DFT results

Crystal & Space group & System & Theory & a-axis length [angstrom] & c-axis length [angstrom] & Theoretical density [g cm⁻³] & Average nearest-neighbor distance [angstrom] & Shortest Te–X distance (X in the first shell) [angstrom] & Longest Te–X distance (X = first-shell neighbor) [angstrom] \\
\hline
K$_3$NaO$_6$Te$_2$ & P-3, no. 147 & ε$_{biax}$ = -2.4% in the (0001) plane & DFT-PBEsol & 5.951 & 6.764 & 3.935 & 2.119 & 1.867 & 1.867 \\